DFT results

Q: What does r2SCAN+rVV10 give for a shorted capacitor of polar (Pca21) Hf0.5Zr0.5O2 (001) between W(110) electrodes (8 cation planes thick, ordered alloy, bcc W strained to fit the film, single domain, polarization counted from cubic fluorite, with Ge in place of all the outermost cations at its top interface, polarized away from the top interface, at the interface that the polarization points away from) (remark: not checked against measurements; an interface reacted; the film reconstructed here)?
A: The areal density of contacts from the film's O to the electrode's W is 22.7 per nm², the shortest length of contacts from the film's O to the electrode's W is 1.98 Å, the mean length of contacts from the film's O to the electrode's W is 2.08 Å, the areal density of contacts from the film's Ge to the electrode's W is 16.4 per nm², the shortest length of contacts from the film's Ge to the electrode's W is 2.59 Å and the mean length of contacts from the film's Ge to the electrode's W is 2.93 Å.